anation of aqueous [GeF$_{4}$(H$_{2}$O)$_{2}$] by F⁻ to give [GeF$_{5}$(H$_{2}$O)]⁻ and H$_{2}$O | PBE0-D3(BJ)/SMD//B3LYP-D4 with no outer waters (remark: the same calculation in ωB97M-V/SMD missed its lab check; the method's mean absolute error on like measurements is 8.8 log units) | log K for binding at 25 °C: 21.0
reaction [Cu(H$_{2}$O)$_{6}$]²⁺ + C$_{6}$H$_{5}$O$_{7}$³⁻ ⇌ [Cu(C$_{6}$H$_{5}$O$_{7}$)(H$_{2}$O)$_{3}$]⁻ + 3 H$_{2}$O in aqueous solution, ligand, in any protonation state: citrate | LC-ωPBE-D3(BJ)/SMD//B3LYP-D4 with no outer waters (remark: the same calculation in ωB97M-V/SMD missed its lab check; the method's mean absolute error on like measurements is 8.8 log units) | log K for binding at 25 °C: 24.1